Simulation summary

amorphous mixed oxide of indium, gallium and zinc in the atomic proportions 2:3:1, Ga atom (bonded to 4 O; 3.64 Å from the defect) at an O vacancy (charge +2; the missing O was bonded to 3 In; nearest metals In at 2.2 Å, In at 2.4 Å, In at 2.7 Å, Ga at 2.8 Å and Zn at 3.3 Å)
functional: r2SCAN
remark: such values missed their lab check; a learned potential made the glass
⁷¹Ga C_Q: -13.4 MHz
η$_{Q}$: 0.88

SiH$_{3}$CH$_{3}$(ads) → SiH$_{2}$CH$_{3}$(ads) + H(ads) on iPr-dad-precovered (0.6 nm⁻²) Co/Si-terminated CoSi(100), 1.56 nm² cell, iPr-dad: 1,4-diisopropyl-1,4-diazabutadiene
functional: r²SCAN+rVV10//rev-vdW-DF2
remark: the same calculation in rev-vdW-DF2 missed its lab check on clean surfaces' barriers; the energy of spin polarization is rev-vdW-DF2's; an adsorbed state may be short-lived; it may split as it lands; the slab's lower magnetic state isn't used
E$_{TS}$ − E$_{IS}$, with the adsorbed reactant as initial state: 0.26 eV

amorphous mixed oxide of indium, gallium and zinc in the atomic proportions 3:1:2, O atom (bonded to 3 In and 1 Zn; 2.94 Å from the defect) at an O vacancy (charge 0; the missing O was bonded to 3 In and 1 Ga; nearest metals In at 1.5 Å, Ga at 1.8 Å, In at 2.3 Å, In at 2.4 Å and Zn at 3.0 Å)
functional: HSE06 on r²SCAN geometries
remark: such values missed their lab check; a learned potential made the glass; it may ionize in a larger cell; the sign means little, as η is near 1
nuclear quadrupole coupling constant C_Q of ¹⁷O: -2.44 MHz

alpha-quartz SiO2 (P3221), Mg on Si's site next to interstitial Li, net spin 1 μB at charge 0 and 0 μB at charge -1
functional: r2SCAN
remark: the carrier changes its orbital on the way; from an extrapolated curve; such barriers missed their lab check, and real ones can be far lower
ΔE$_{b}$ for hole capture, q = -1 (classical, from potential energy curves along the configuration coordinate): 0.14 eV

clean Si(111)-2×2 with adatoms, reaction SiH2I2(g) → SiH2I* + I* (dissociative adsorption; SiH2I goes to the Si rest atom and I to the Si adatom) at an adatom and the nearest rest atom (bare Si and bare Si), 1.54 nm² cell
functional: transition-state theory on RPBE//r²SCAN+rVV10
remark: r2SCAN+rVV10 missed its lab check on barriers
lg(r/s⁻¹) per free surface site, gas → TS, 1 Torr, 400 °C: -2.5
lg(r/s⁻¹) per free surface site, gas → TS, 1 Torr, 600 °C: -1.8
lg(r/s⁻¹) per free surface site, gas → TS, 1 Torr, 800 °C: -1.3
lg(r/s⁻¹) per free surface site, gas → TS, 1 Torr, 1000 °C: -0.9

CuAu-I ordered InGaAs2 (P-4m2), Si on In's site next to interstitial H, In and Ga in alternate (001) planes (the real alloy is mostly random), charge 0, Cs symmetry, local vibrational mode: the 2nd highest of 5, a bend or wag of H across its bond to Si
functional: r2SCAN
harm. freq.: 892 1/cm
harmonic mode frequency ω (64-site supercell, Brillouin zone sampled at one point): 910 1/cm
harmonic wavenumber with deuterium substituted for the hydrogen atom of the defect: 634 1/cm

supported Pt_4 cluster on 1L PtSe$_{2}$ (1T polytype), lowest form found, unreacted with the surface
functional: HSE06+D3(BJ)//r²SCAN+rVV10
remark: the same calculation in r2SCAN+rVV10 missed its lab check; rests on an intact structure that is metastable against reacting with the surface
−E$_{form}$ per atom of the adsorbed cluster, relative to isolated adatoms (positive = stable): 0.86 eV
E$_{b}$/n relative to isolated gas-phase atoms (positive = bound): 3.77 eV
reaction energy for dissociation into adsorbed fragments of 2 and 2 atoms: 2.03 eV

Ir(C5HF6O2)(CO)$_{2}$ adsorbed on Ir(100), hfac: hexafluoroacetylacetonate
functional: rev-vdW-DF2
change in zero-point energy upon adsorption: -0.09 eV
net Bader charge of the adsorbate: -0.61 e
ΔΦ$_{ads}$ at an area of 1.86 nm² per adsorbate: 0.16 eV
top harmonic vibrational frequency of the adsorbed species: 3003 1/cm

SiO2 on 4H-SiC(11-20), C atom (bonded to 1 C at 1.57 Å and 3 Si at 1.91 to 1.96 Å; 1.7 Å from the defect's centre; 5.2 Å into the 4H-SiC from the interface) at a Si vacancy (charge +1; spin moment 1 μB; 5.3 Å into the 4H-SiC from the interface) in a stack
functional: HSE06 ΔSCF
remark: atoms' shifts narrowly missed their lab check; one small model of the interface; the mean of any spin-split line; atoms move off their sites
C 1s binding energy minus its average over interior sites of the 4H-SiC without the defect: 1.11 eV

zinc-blende GaAs (F-43m), Si on As's site next to a vacancy of Ga, charge -2, C3v symmetry
functional: HSE06 at r²SCAN's lattice
mean Si–Ga distance over 3 neighbors of the defect Si atom in a 64-site cell with one k-point: 2.406 Å

first intermediate of Si-N bond cleavage by H$_{3}$PO$_{4}$ in the silicon nitride cluster model SiF$_{3}$-N(SiH$_{3}$)$_{2}$ in water, no further explicit waters, etchant at 1 mol/L, associative path; at this point: adduct
functional: ωB97M-V/SMD//B3LYP-D4
Wiberg bond index (WBI) for the Si-N bond to the departing group: 0.77
charge of the central Si in Knizia's intrinsic atomic orbital scheme: 1.98 e
q$_{IAO}$(leaving N): -1.34 e
WBI(Si–O, new bond): 0.41

H$_{2}$_ad on the RhAl(110) facet terminated by both Al and Rh and already bearing I adatoms at an areal density of 4.9 nm⁻², 1.01 nm² cell
functional: optB88-vdW//rev-vdW-DF2
remark: the same calculation in rev-vdW-DF2 missed its lab check on clean surfaces; it may split as it lands
shift in adsorption energy vs. the clean surface (positive if weaker): 0.31 eV

TiAl (P4/mmm), free-standing 1.27 nm diameter [001] nanowire, indices of the four-atom cell, 32 atoms per repeat, as Al16Ti16, 300 K, current along the wire
functional: RPBE on rescaled r²SCAN geometries
remark: not checked against measurements
ballistic conductance G$_{b}$: 8.01 G₀
ballistic conductance normalised to cross-sectional area: 0.480 ×10¹⁵ S/m²
ballistic conductance per unit area relative to bulk: 0.670
fraction of bulk conductivity at the same constant scattering time: 0.411
ratio of majority-spin to total ballistic conductance: 49 %

gaseous Mo(C6H6)(CO), name: (benzene)(carbonyl)molybdenum
functional: G0W0@ωB97X-D3(BJ)//ωB97X-D3(BJ)
remark: not checked against measurements
vertical ionization energy from occupied level 1 (counted from the HOMO, degenerate levels as one): 6.5 eV
vertical ionization energy from occupied level 2 (counted from the HOMO, degenerate levels as one): 6.8 eV
vertical ionization energy from occupied level 3 (counted from the HOMO, degenerate levels as one): 7.0 eV
vertical ionization energy from occupied level 4 (counted from the HOMO, degenerate levels as one): 10.4 eV
vertical ionization energy from occupied level 5 (counted from the HOMO, degenerate levels as one): 12.4 eV
vertical ionization energy from occupied level 6 (counted from the HOMO, degenerate levels as one): 13.9 eV

short-circuited TiN(111)/Pca2_1-ZrO$_{2}$(001)/TiN(111) heterostructure with each electrode terminated by its Ti plane, 8 cation planes thick, rock-salt TiN strained to fit the film, abrupt single-domain model, polarization counted from cubic fluorite, polarized from bottom to top, with one O moved from the film's outermost layer into the electrode at the bottom interface, one per 80 Å², neutral cell, planes counted from the interface that the polarization points away from
functional: r²SCAN+rVV10
remark: not checked against measurements; an electrode reconstructed; the defect may be spread over several sites
defect-induced band shift in cation layer 1 with respect to the Fermi level: 0.06 eV
defect-induced band shift in cation layer 2 with respect to the Fermi level: 0.11 eV
defect-induced band shift in cation layer 3 with respect to the Fermi level: 0.07 eV
defect-induced band shift in cation layer 4 with respect to the Fermi level: 0.04 eV
defect-induced band shift in cation layer 5 with respect to the Fermi level: 0.04 eV
defect-induced band shift in cation layer 6 with respect to the Fermi level: 0.02 eV

GaN, interstitial Ta atom, charge +3, no free-carrier scattering, averaged over directions
functional: r²SCAN + T-matrix and Boltzmann transport
remark: this method missed its lab check on dopants that give free carriers; the defect's scattering is probably a little low
defect concentration n$_{d}$ that lowers κ$_{L}$ by 10% at room temperature: 1.1e+18 cm^-3
defect concentration n$_{d}$ that lowers κ$_{L}$ by 50% at room temperature: 1.7e+19 cm^-3

reaction Ru(C2H5)Cp(CO)2* + O* → Ru(C2H5)(CO)2* + cyclo[CH(O)CHCHCHCH]* on Ru(10-11)
functional: optB88-vdW//rev-vdW-DF2
remark: the same calculation in rev-vdW-DF2 missed its lab check; the saddle is only one stage's, and another may be higher; the barrier may be far too high, as the path may not begin at the reactant's lowest pose; DFT didn't follow the whole path
activation energy relative to the separately adsorbed reactants: 1.37 eV

amorphous In-Ga-Zn oxide (In:Ga:Zn = 1:4:1), O atom (bonded to 1 In, 2 Ga and 1 Zn; 2.37 Å from the defect) at interstitial H (charge -1; as a hydroxyl; nearest metals Ga at 2.3 Å, Ga at 2.5 Å, Ga at 2.5 Å, Ga at 2.6 Å and Ga at 2.7 Å)
functional: LAK on r²SCAN geometries
remark: such values missed their lab check; a learned potential made the glass; it may ionize in a larger cell; metals trap two of the electrons, and in HSE06 such forms are almost never as stable as charge +1
nuclear quadrupole coupling constant C_Q of ¹⁷O: 3.14 MHz

gaseous Zn(nBu), name: butylzinc
functional: binary-encounter-Bethe (BEB) theory on G0W0 levels//ωB97X-D3(BJ)
remark: not checked against measurements
⟨σ$_{ion}$ v⟩ for Maxwellian electrons at kT_e = 2 eV: 7.9e-16 m³/s
⟨σ$_{ion}$ v⟩ for Maxwellian electrons at kT_e = 3 eV: 4.6e-15 m³/s
⟨σ$_{ion}$ v⟩ for Maxwellian electrons at kT_e = 5 eV: 2.4e-14 m³/s
⟨σ$_{ion}$ v⟩ for Maxwellian electrons at kT_e = 10 eV: 1.1e-13 m³/s

reaction ZrCpCl3(g) + 2 SiH3CH3(g) → ZrSi2(s) + CpH(g) + 2 CH4(g) + 3 HCl(g)
functional: rev-vdW-DF2
remark: this method missed its lab check, putting depositions too far uphill
reaction energy without zero-point or thermal corrections: 2.68 eV
Gibbs reaction energy at 200 °C, all gases at 1 bar each: 1.15 eV
Gibbs reaction energy at 300 °C, all gases at 1 bar each: 0.82 eV
Gibbs reaction energy at 400 °C, all gases at 1 bar each: 0.50 eV

near-interface C_O plus H in an a-SiO$_{2}$/a-InGaZnO$_{4}$ stack, 1.7 Å into the amorphous InGaZnO4 from interface 1
functional: HISS
remark: one site in one model; a metastable level in HSE06; the passivant doesn't stay bonded at the defect; includes a wider rearrangement of the stack; an unsure charge correction; the same calculation in HSE06 missed its lab check
+4/+3 trap level above the valence band edge of amorphous InGaZnO$_{4}$: 2.11 eV

β-Ga2O3 (C2/m), Sb on Ga's site, on the Ga site with 6 O neighbours at a mean 2.00 Å, net spin 0 μB at charge +2 and 1 μB at charge +1
functional: HISS
remark: one charge is never the lowest (negative U); the host also self-traps holes; such barriers missed their lab check, and real ones can be far lower
ΔE$_{b}$ for hole capture, q = +1 (classical, from potential energy curves along the configuration coordinate): 1.48 eV

monoclinic HfO2 (P21/c), C on O's site next to a vacancy of O, on the O site with 4 Hf neighbours at a mean 2.20 Å and the O site with 3 Hf neighbours at a mean 2.08 Å, net spin 0 μB at charge +2 and 1 μB at charge +1, in a metastable form at charge +2
functional: DD-r²SCAN
remark: one charge is never the lowest (negative U); a lower electronic state was found; such values missed their lab check
E$_{em}$^vert (e⁻ capture, initial q = +2): 0.97 eV
vertical absorption energy for exciting an electron from the defect at charge +1 to the conduction band: 5.93 eV

hydroxyl-covered anatase TiO$_{2}$(001) with a terminal OH density of 4.7 × 10¹⁴ cm⁻², surface Ti atom (bonded to 6 O, and to O of the adsorbate; 3.9 Å below the adsorbate-free surface's top heavy atom) beside adsorbed atomic O, coverage 0.78 per nm²
functional: r²SCAN on r²SCAN+rVV10 geometries
remark: the real surface's full reconstruction is left out; a bond of the surface opens
net Bader charge of the titanium atom in the ground state: 2.32 e
net Bader charge of the core-ionized titanium atom, core-hole charge included: 2.10 e